{"formula": "the reaction CCCCO* → CCC* + CO* on Ru(10-11)", "xc": "optB88-vdW//rev-vdW-DF2", "remark": "the same calculation in rev-vdW-DF2 missed its lab check", "ETS − EIS, with the adsorbed reactant as initial state [eV]": 0.38}